LAK on r2SCAN geometries run on non-crystalline Ga-Zn oxide of metal composition Ga:Zn = 5:1, Ga atom (bonded to 4 O; 3.51 Å from the defect) at an O vacancy (charge +2; the missing O was bonded to 2 Ga and 2 Zn; nearest metals Ga at 2.2 Å, Ga at 2.4 Å, Zn at 2.5 Å, Zn at 2.8 Å and Ga at 3.4 Å) (remark: such values missed their lab check; a learned potential made the glass) finished: ⁷¹Ga quadrupolar coupling constant C_Q = 26.0 MHz
HSE06 on r2SCAN geometries run on non-crystalline In-Ga oxide of metal composition In:Ga = 1:5, Ga atom (bonded to 4 O; 2.74 Å from the defect) at interstitial H (charge -1; as H on metal; nearest metals In at 1.7 Å, Ga at 2.3 Å, Ga at 2.7 Å, Ga at 2.9 Å and Ga at 3.0 Å) (remark: such values missed their lab check; a learned potential made the glass; usually not the lowest form at this charge; includes a lasting rearrangement of the glass) finished: ⁷¹Ga quadrupolar coupling constant C_Q = 12.0 MHz